Crystal & Space group & System & Method & Remark & Distance from the dislocation core center to the most stable site, q = +1 [angstrom] \\
\hline
SiC (carborundum) & P6$_{3}$mc & Si vacancy at the Si-core 90° Shockley partial in the basal plane, 4H polytype, Burgers vector 1/3⟨1-100⟩, line along ⟨11-20⟩, glide plane (0001), core structure: glide set, with the single-period reconstruction, one defect per 12.3 Å of line & r2SCAN meta-GGA & a neighbour fills the vacancy at the core or in the bulk & 1.8 \\
InP (indium monophosphide) & F-43m & In vacancy at the undissociated screw dislocation, Burgers vector 1/2⟨110⟩, line along ⟨110⟩, core structure: glide set, reconstructed with a double period, one defect per 16.7 Å of line & r2SCAN meta-GGA & a neighbour fills the vacancy at the core or in the bulk & 3.6 \\